crystal  symmetry  system  method  remark  result
monoclinic Pb₄SSe₂Te  P2/m  substitutional I on the Te site, 1-in-4 replacement  DFT (LDA)  -  substitutional energy -0.2 eV
cubic YZr₃N₄  Pm-3m  neutral vacancy on the N sublattice (next to 6 Zr), 32-site supercell, all Δμ = 0 relative to the elemental phases  DFT-r2SCAN  doubtful  E_f 3.6 eV
tetragonal CrRh₂Co (100) surface  I4/mmm  film thickness 7.4 Å  HSE12s  -  magnetic moment 1.6 μB per atom
hexagonal Ca₃N  P6₃/mcm  substitutional C on the N site, 1-in-6 replacement  DFT (LDA)  doubtful: it includes the strain energy of another functional's geometry  substitutional energy 4.0 eV
D022 VPd₃  I4/mmm  substitutional Mo on the vanadium site, with 12.5% molybdenum  DFT-PBEsol  doubtful  D(E) averaged from about 0.4 eV below to about 0.4 eV above E_F 0.847 states/eV per atom; spin polarization P close to the Fermi level 13.24 %; net spin magnetization integrated over the cell 1.721 Bohr magnetons; largest atomic spin magnetic moment 1.092 Bohr magnetons
rhombohedral Zn₃CdO₈  R-3  -  DFT-PBEsol  -  relative permittivity ε_r (electronic contribution, averaged over directions) 4.339; mean long-wavelength refractive index 2.083
rock-salt ytterbium arsenide  -  -  SOGGA  -  D(E) averaged from about 0.4 eV below to about 0.4 eV above E_F 0.120 states/eV per atom
tetragonal YZnSn₂  P4/nmm  -  PET-MAD-S 1.6 (machine-learned potential)  -  enthalpy of formation -0.5 eV/atom